We ran r²SCAN+rVV10 shifted to the HSE06 gap on (H<sub>3</sub>O)<sub>2</sub>HfF<sub>6</sub> (C2/c, No. 15) and found that its refractive index at 589 nm (at 24° from c) is 1.45, its refractive index at 589 nm (along b) is 1.49 and its refractive index at 589 nm (at 43° from a) is 1.51. We ran r²SCAN shifted to the HSE06 gap+SOC on NaHAt (P-1, No. 2) and found that its refractive index at 589 nm (perpendicular to the bc plane) is 1.92, its refractive index at 589 nm (at 10° from b) is 1.92 and its refractive index at 589 nm (at 8° from c) is 1.97. We ran r²SCAN+U shifted to the HSE06 gap on CaWF<sub>6</sub> (R-3, No. 148) and found that its refractive index at 589 nm (across c) is 1.51 and its refractive index at 589 nm (along c) is 1.53. When FrAuSe2 (P4/mbm) is calculated with r²SCAN+rVV10 shifted to the HSE06 gap, the refractive index at 589 nm (across c) is 2.63 and the refractive index at 589 nm (along c) is 4.16. We ran r²SCAN shifted to the HSE06 gap on Li4Y3SbS8 (R-3m) and found that its refractive index at 589 nm (across c) is 2.80 and its refractive index at 589 nm (along c) is 2.60. We ran r²SCAN shifted to the HSE06 gap on FrCr<sub>3</sub>S<sub>5</sub> (C2/m, No. 12) and found that its refractive index at 589 nm (along a) is 3.18, its refractive index at 589 nm (perpendicular to the ab plane) is 3.30 and its refractive index at 589 nm (along b) is 3.50. When CsBaPaS<sub>4</sub> (I4mm, No. 107) is calculated with r²SCAN+rVV10 shifted to the HSE06 gap, the refractive index at 589 nm (across c) is 2.46 and the refractive index at 589 nm (along c) is 2.48. We ran r²SCAN shifted to the HSE06 gap on BiTiSbO<sub>6</sub> (P-31c, No. 163) and found that its refractive index at 589 nm (across c) is 2.33 and its refractive index at 589 nm (along c) is 2.30. When perovskite GdVO<sub>3</sub> is calculated with r²SCAN+U shifted to the HSE06 gap, the refractive index at 589 nm (along a) is 2.36, the refractive index at 589 nm (along b) is 2.27 and the refractive index at 589 nm (along c) is 2.40. We ran r²SCAN shifted to the HSE06 gap on K(HF)(H<sub>2</sub>PO<sub>4</sub>) (P2<sub>1</sub>/c, No. 14) and found that its refractive index at 589 nm (at 51° from a) is 1.44, its refractive index at 589 nm (along b) is 1.47 and its refractive index at 589 nm (at 25° from c) is 1.51. We ran r²SCAN shifted to the HSE06 gap on BaH<sub>2</sub>TeO<sub>2</sub>F<sub>4</sub> (Pmn2<sub>1</sub>, No. 31) and found that its refractive index at 589 nm (along a) is 1.69, its refractive index at 589 nm (along b) is 1.71 and its refractive index at 589 nm (along c) is 1.63. We ran r²SCAN+rVV10 shifted to the HSE06 gap on Tl<sub>3</sub>LaTm<sub>2</sub>Te<sub>6</sub> (C2/m, No. 12) and found that its refractive index at 589 nm (along b) is 3.42, its refractive index at 589 nm (at 6° from a) is 3.43 and its refractive index at 589 nm (nearly perpendicular to the ab plane) is 3.48. When CuCdF4 (I4/mcm) is calculated with r²SCAN shifted to the HSE06 gap, the refractive index at 589 nm (across c) is 1.55 and the refractive index at 589 nm (along c) is 1.58. We ran r²SCAN+rVV10 shifted to the HSE06 gap on C<sub>2</sub>H<sub>8</sub>INS (P2<sub>1</sub>/c, No. 14) and found that its refractive index at 589 nm (at 16° from c) is 1.77, its refractive index at 589 nm (at 29° from a) is 1.84 and its refractive index at 589 nm (along b) is 1.84. When ZrP<sub>2</sub>O<sub>7</sub> (Pnnm, No. 58) is calculated with r²SCAN shifted to the HSE06 gap, the refractive index at 589 nm (along a) is 1.60, the refractive index at 589 nm (along b) is 1.61 and the refractive index at 589 nm (along c) is 1.62. We ran r²SCAN+rVV10 shifted to the HSE06 gap on LiCdSBr (P3m1) and found that its refractive index at 589 nm (across c) is 2.11 and its refractive index at 589 nm (along c) is 1.98. When C13H17ClN4O (P-1) is calculated with r²SCAN+rVV10 shifted to the HSE06 gap, the refractive index at 589 nm (at 34° from b) is 1.53, the refractive index at 589 nm (at 32° from a) is 1.80 and the refractive index at 589 nm (at 42° from c) is 1.99. When Sc<sub>2</sub>I<sub>2</sub>Cl (C2/m, No. 12) is calculated with r²SCAN+rVV10 shifted to the HSE06 gap, the refractive index at 589 nm (nearly perpendicular to the ab plane) is 1.78, the refractive index at 589 nm (along b) is 2.06 and the refractive index at 589 nm (at 9° from a) is 2.27. When AgInGa<sub>4</sub>Te<sub>8</sub> (C2, No. 5) is calculated with r²SCAN+rVV10 shifted to the HSE06 gap, the refractive index at 589 nm (at 23° from a) is 3.76, the refractive index at 589 nm (at 23° from c) is 3.79 and the refractive index at 589 nm (along b) is 3.87. We ran r²SCAN shifted to the HSE06 gap on Rb<sub>2</sub>Zn(N<sub>3</sub>)<sub>4</sub> (Pca2<sub>1</sub>, No. 29) and found that its refractive index at 589 nm (along a) is 1.60, its refractive index at 589 nm (along b) is 2.04 and its refractive index at 589 nm (along c) is 1.76. We ran r²SCAN+rVV10 shifted to the HSE06 gap on C<sub>8</sub>H<sub>5</sub>NOS<sub>2</sub> (Pna2<sub>1</sub>, No. 33) and found that its refractive index at 589 nm (along a) is 2.14, its refractive index at 589 nm (along b) is 2.07 and its refractive index at 589 nm (along c) is 2.00. We ran r²SCAN+rVV10 shifted to the HSE06 gap on C6H10CuLi2O11 (P-1) and found that its refractive index at 589 nm (perpendicular to the bc plane) is 1.44, its refractive index at 589 nm (at 15° from b) is 1.58 and its refractive index at 589 nm (at 26° from c) is 1.65. We ran r²SCAN+rVV10 shifted to the HSE06 gap on Ba4As2S (I-42d) and found that its refractive index at 589 nm (across c) is 3.25 and its refractive index at 589 nm (along c) is 3.59. We ran r²SCAN shifted to the HSE06 gap on Na<sub>2</sub>PdCr<sub>2</sub>O<sub>8</sub> (P-1, No. 2) and found that its refractive index at 589 nm (at 14° from c) is 2.08, its refractive index at 589 nm (at 42° from b) is 2.32 and its refractive index at 589 nm (at 7° from a) is 2.55. We ran r²SCAN+rVV10 shifted to the HSE06 gap on Rb<sub>3</sub>LiTh<sub>2</sub>S<sub>6</sub> (C2/m, No. 12) and found that its refractive index at 589 nm (perpendicular to the ab plane) is 2.14, its refractive index at 589 nm (along b) is 2.24 and its refractive index at 589 nm (along a) is 2.25. When CaGeSe<sub>2</sub> (Pmn2<sub>1</sub>, No. 31) is calculated with r²SCAN+rVV10 shifted to the HSE06 gap, the refractive index at 589 nm (along a) is 4.50, the refractive index at 589 nm (along b) is 3.51 and the refractive index at 589 nm (along c) is 3.89. When C18H42N4O4 (P-1) is calculated with r²SCAN+rVV10 shifted to the HSE06 gap, the refractive index at 589 nm (at 52° from b) is 1.57, the refractive index at 589 nm (at 37° from a) is 1.62 and the refractive index at 589 nm (at 47° from c) is 1.63. When NiTi2O5 (C2/c) is calculated with r²SCAN+U shifted to the HSE06 gap, the refractive index at 589 nm (perpendicular to the ab plane) is 2.33, the refractive index at 589 nm (along b) is 2.35 and the refractive index at 589 nm (along a) is 2.43. When Ag<sub>3</sub>Bi<sub>3</sub>TiS<sub>8</sub> (R-3m, No. 166) is calculated with r²SCAN shifted to the HSE06 gap+SOC, the refractive index at 589 nm (across c) is 3.98 and the refractive index at 589 nm (along c) is 4.28. When KBPO<sub>4</sub>F (Cc, No. 9) is calculated with r²SCAN shifted to the HSE06 gap, the refractive index at 589 nm (at 20° from a) is 1.51, the refractive index at 589 nm (along b) is 1.51 and the refractive index at 589 nm (at 19° from c) is 1.53. We ran r²SCAN+rVV10 shifted to the HSE06 gap on C<sub>7</sub>H<sub>20</sub>Cl<sub>3</sub>CoN<sub>4</sub>O<sub>5</sub> (Pc, No. 7) and found that its refractive index at 589 nm (nearly perpendicular to the ab plane) is 1.67, its refractive index at 589 nm (along b) is 1.67 and its refractive index at 589 nm (at 3° from a) is 1.69. When C<sub>14</sub>H<sub>13</sub>N<sub>3</sub>O<sub>4</sub>S<sub>2</sub> (P-1, No. 2) is calculated with r²SCAN+rVV10 shifted to the HSE06 gap, the refractive index at 589 nm (at 11° from a) is 1.61, the refractive index at 589 nm (along c) is 1.96 and the refractive index at 589 nm (at 25° from b) is 2.41.